Compound	Space group	Theory	Remark	Static k value
HfZr2TiO8	I-4	PBEsol	-	48.1
monoclinic AlGaO3	-	PBEsol	-	10.1
ScInAlGaN4	P2/m	PBEsol	doubtful	44.7
Ba4ICl7	Pm	LDA	-	9.8